[DFT-HSE06] sinoite (Si2N2O), C incorporated on the N sublattice paired with C incorporated on the N sublattice, charge +1, spin 1/2, about C1 symmetry, nucleus: Si with 1 O at 1.62 Å, 2 N at 1.71 to 1.72 Å and 1 C at 1.83 Å, 1.83 Å from the atom with the most spin (remark: this charge is never the stable one; the isotropic part lacks core polarization): isotropic ²⁹Si hyperfine coupling a = 26.9 MHz, axial ²⁹Si hyperfine coupling b (A∥ = a + 2b) = -1.14 MHz
[RPBE on rescaled r2SCAN geometries] Mo (space group Im-3m), S trapped at a vacancy, vacancies in equilibrium, under 1 bar of S2, if no compound forms (remark: not checked against measurements): log10 of the solubility in S atoms per host atom (100 °C) = -15.6, log10 of the solubility in S atoms per host atom (400 °C) = -10.1, log10 of the solubility in S atoms per host atom (800 °C) = -7.5